Crystal	Space group	System	Theory	Result
β-Ga<sub>2</sub>O<sub>3</sub>	#12	F<sub>O</sub>-Al<sub>Ga</sub> associate, charge +1, on the Ga site with 6 O at 1.94 to 2.07 Å and the O site with 3 Ga at 1.84 to 1.94 Å, atom: Ga with 3 O at 1.80 to 1.82 Å and 1 F at 1.95 Å, 2.0 Å from the defect	r²SCAN	ground-state q<sub>Bader</sub>(Ga) 1.94 e; Δq<sub>Bader</sub>(Ga) relative to the pristine bulk 0.03 e
wurtzite GaN	#186	v<sub>Ga</sub>-Ge<sub>Ga</sub> associate, in the q = -2 charge state	r²SCAN	mean Bader charge on 2 Ga atoms at 3.5 Å from the defect centre 1.61 e; Bader charge on a single N atom at 3.5 Å from the defect centre -1.58 e; Bader charge on a single Ga atom at 3.9 Å from the defect centre 1.61 e; mean Bader charge on 2 Ga atoms at 4.2 Å from the defect centre 1.61 e; mean Bader charge on 2 Ga atoms at 4.5 Å from the defect centre 1.62 e